Computed values

formula	space group	system	theory	remark	result
AlB5N3Sb3	C2	-	PET-OMat-S+D3(BJ) (machine-learned potential)	-	volume 18.3 Å³ per atom
tetragonal ordered SnZr0.5Ti0.5O3	P4mm, tetragonal	-	r²SCAN	-	calculated band gap 1.29 eV
rhombohedral AgAl2Cu5	R-3m, rhombohedral	-	PET-OMAD-S (machine-learned potential)	-	elastic constant C44 30.45 GPa; Poisson's ratio (Hill average) 0.400; longitudinal speed of sound in a polycrystal 4.642 km/s; transverse speed of sound in a polycrystal 1.894 km/s; elastic Debye temperature 273.4 K
tetragonal ClMnO3Sr2	P4/nmm, tetragonal	FM ordering	LDA	-	net moment 0.57 μB per atom
hexagonal HgNaSb	P63/mmc, hexagonal	-	PET-MAD-S 1.6+D3(BJ) (machine-learned potential)	-	elastic constant C44 7.90 GPa; Poisson's ratio (Hill average) 0.304; longitudinal speed of sound in a polycrystal 2.753 km/s; transverse speed of sound in a polycrystal 1.460 km/s; elastic Debye temperature 158.9 K
orthorhombic AgCa	Cmcm, orthorhombic	-	PBEsol	doubtful	density of states within about 0.2 eV of the Fermi level 0.542 states/eV per atom
tetragonal ordered LiTa0.5Nb0.5O3	P4/m, tetragonal	at 6 GPa	PBE	-	calculated smallest direct gap 2.333 eV
hexagonal AlHfN3Ti3	P-6m2, hexagonal	-	r²SCAN	-	volume 11.9 Å³ per atom
trigonal ordered AlIn0.5Ga0.5O3	P-3m1, trigonal	-	LDA	-	mean electron mass 0.29 electron masses
CdMn2Te3	P3m1	+2% uniaxial strain along [0001]	PBEsol	-	density of states within about 0.4 eV of the Fermi level 0.303 states/eV per atom; largest spin moment on one atom 4.171 μB
MnIr2NiAl4	Cmmm	on the lattice of MnCo2NiAl4	PBEsol	-	density of states within about 0.4 eV of the Fermi level 0.407 states/eV per atom; spin polarisation near the Fermi level -27.97 %; largest spin moment on one atom 0.987 μB
monoclinic Cs2O17Ti6V2	C2/m, monoclinic	-	PBE+U	-	energy of formation -3.12 eV per atom